Crystal  Space group  Case  Functional  Remark  Result
Pb$_{2}$F$_{2}$ClBr  P4mm  [100] axis strained uniaxially by -1.5%  optB86b-vdW  doubtful  reciprocal of the direction-averaged inverse hole effective mass 1.402 m_e
In3P2As  I-4m2  -0.8% biaxial strain in the (100) plane  r2SCAN  -  reciprocal of the direction-averaged inverse hole effective mass 0.135 m_e; E$_{strained}$ − E$_{unstrained}$ 1.358 meV atom⁻¹; mean biaxial stress (tension positive) -1.028 GPa